Calculated properties

formula, case, method, remark, result
"F-doped SnO₂ (P42/mnm, 2.08% of O sites substituted, 1.1×10²¹ cm⁻³)", "regularly spaced neutral dopants, constrained to the pristine r2SCAN cell, no SO coupling", TASK on r2SCAN geometries, not checked against measurements, Fermi level above the conduction band edge (undoped host with as many electrons in rigid bands) 1.210 eV; density of states at the Fermi level (undoped host with as many electrons in rigid bands) 1.8e+21 per eV per cm³
"heavily indium-doped ZnO (P63mc, 6.25% of the zinc replaced, 2.6×10²¹ dopant atoms/cm³)", "regularly spaced neutral dopants, constrained to the pristine r2SCAN cell, no SO coupling", TASK on r2SCAN geometries, not checked against measurements; the Fermi level is uncertain, Fermi level above the conduction band edge 1.640 eV
SnO2 (P42/mnm) with Ta on 2.08% of the Sn sites (5.7×10²⁰ cm⁻³), "periodic array of neutral dopants, at the undoped r2SCAN lattice, no spin-orbit coupling", DFT-r2SCAN, not checked against measurements, Fermi level above the conduction band edge (undoped host with as many electrons in jellium) 0.900 eV
β-Ga₂O₃:Si (C2/m) with [Si] = 3.2×10²¹ cm⁻³ (8.33% of the Ga sites), "r2SCAN cell dimensions of the dopant-free crystal, periodic neutral dopants on 4-coordinate sites with O ligands, spin-orbit effects excluded", LAK on r2SCAN geometries, not checked against measurements, Fermi level above the conduction band edge 1.836 eV
"substitutional Si_(1−x)Bi_x (Fd-3m, x = 3.12%, [Bi] = 1.5×10²¹ cm⁻³)", "regularly spaced neutral dopants, constrained to the pristine r2SCAN cell, no SO coupling", TASK on r2SCAN geometries, not checked against measurements, Fermi level above the conduction band edge 0.429 eV
hafnium-doped P6₃mc ZnO with 2.08% substitution on the zinc sublattice (8.8×10²⁰ dopant atoms/cm³), "regularly spaced neutral dopants, constrained to the pristine r2SCAN cell, no SO coupling", DFT-r2SCAN, not checked against measurements, Fermi level above the conduction band edge (undoped host with as many electrons in rigid bands) 1.471 eV; density of states at the Fermi level (undoped host with as many electrons in rigid bands) 2.6e+21 per eV per cm³
"Sb-doped SnO₂ (P42/mnm, 4.17% of Sn sites substituted, 1.1×10²¹ cm⁻³)", "regularly spaced neutral dopants, constrained to the pristine r2SCAN cell, no SO coupling", TASK on r2SCAN geometries, not checked against measurements; the Fermi level is uncertain, Fermi level above the conduction band edge 1.194 eV
SnO2 (P42/mnm) with P on 4.17% of the Sn sites (1.1×10²¹ cm⁻³), "periodic array of neutral dopants, at the undoped r2SCAN lattice, no spin-orbit coupling", TASK on r2SCAN geometries, not checked against measurements, Fermi level above the conduction band edge (undoped host with as many electrons in jellium) 1.215 eV
"Sb-doped Si (Fd-3m, 9.2×10²⁰ cm⁻³, 1.85 at.% substitutional Sb)", "regularly spaced neutral dopants, constrained to the pristine r2SCAN cell, no SO coupling", LAK on r2SCAN geometries, not checked against measurements, Fermi level above the conduction band edge (undoped host with as many electrons in rigid bands) 0.255 eV; density of states at the Fermi level (undoped host with as many electrons in rigid bands) 6.6e+21 per eV per cm³
heavily antimony-doped 4H-SiC (P6_3mc) with 1.56% carbon-site substitution (7.6×10²⁰ cm⁻³), "neutral impurity under periodic boundary conditions, hexagonal-layer site surrounded by 4 Si, site-symmetry group 3m, cell held at the undoped r2SCAN lattice, without spin-orbit coupling", LAK on r2SCAN geometries, "not checked against measurements; another form is close in energy, and other methods may prefer it", Fermi level above the conduction band edge (undoped host with as many electrons in rigid bands) 0.284 eV; density of states at the Fermi level (undoped host with as many electrons in rigid bands) 5.8e+21 per eV per cm³
"P-doped Ge (Fd-3m, 3.4×10²⁰ cm⁻³, 0.781 at.% substitutional P)", "non-SOC calculation, ordered array of neutral impurities, host at its undoped r2SCAN lattice constants, conduction band edge defined at L", DFT-r2SCAN, not checked against measurements; the Fermi level is uncertain; the sampled k-points may miss some valleys, Fermi level above the conduction band edge 0.294 eV
4H-SiC (P63mc) with N on 1.56% of the C sites (7.6×10²⁰ cm⁻³), "periodic array of neutral dopants, site beside 4 Si (quasi-cubic), at the undoped r2SCAN lattice, site symmetry 3m, no spin-orbit coupling", HSE06 on r2SCAN geometries, "not checked against measurements; another form is close in energy, and other methods may prefer it", Fermi level above the conduction band edge (undoped host with as many electrons in rigid bands) 0.288 eV; density of states at the Fermi level (undoped host with as many electrons in rigid bands) 5.6e+21 per eV per cm³
"Si₃Ge:Bi (P-4m2, 12.5% of Ge sites, [Bi] = 1.5×10²¹ cm⁻³)", "ordered alloy supercell, periodic charge-neutral doping, pristine r2SCAN lattice constants, SOC not included", DFT-r2SCAN, not checked against measurements; the Fermi level is uncertain; the sampled k-points may miss some valleys, Fermi level above the conduction band edge 0.724 eV
SnO2 (P42/mnm) with Cl on 1.04% of the O sites (5.7×10²⁰ cm⁻³), "periodic array of neutral dopants, at the undoped r2SCAN lattice, site symmetry mm2, no spin-orbit coupling", TASK on r2SCAN geometries, "not checked against measurements; another form is close in energy, and other methods may prefer it", Fermi level above the conduction band edge (undoped host with as many electrons in rigid bands) 0.827 eV; density of states at the Fermi level (undoped host with as many electrons in rigid bands) 1.2e+21 per eV per cm³
"monoclinic Ga₂O₃ (β phase, C2/m) with a substitutional Ta density of 6.3×10²⁰/cm³ (1.67% of the Ga lattice sites)", "r2SCAN cell dimensions of the dopant-free crystal, periodic neutral dopants on 6-coordinate sites with O ligands, spin-orbit effects excluded", DFT-r2SCAN, not checked against measurements, Fermi level above the conduction band edge 0.839 eV
"As-doped Ge (Fd-3m, 3.4×10²⁰ cm⁻³, 0.781 at.% substitutional As)", "non-SOC calculation, ordered array of neutral impurities, host at its undoped r2SCAN lattice constants, conduction band edge defined at L", TASK on r2SCAN geometries, not checked against measurements; the sampled k-points may miss some valleys, Fermi level above the conduction band edge (undoped host with as many electrons in jellium) 0.276 eV